Calculated properties

Compound & Case & Method & Remark & Bader charge of the attacked Si [e] & Bader charge of the leaving C [e] \\
\hline
a-SiCN:H with 39 at.% H (modeled as Si36N22C28H54) & reaction Si-C + HF → Si-F + H-C of one molecule with one Si-C bond, at one 1.91 Å bond picked as typical, with the attacked Si bonded to 1 N and 3 C, and the leaving C to 4 Si at angles of 99°, 102° and 108° to the bond, before the molecule comes & r2SCAN+rVV10 & the glass is a bond-switching model & 2.85 & -2.76 \\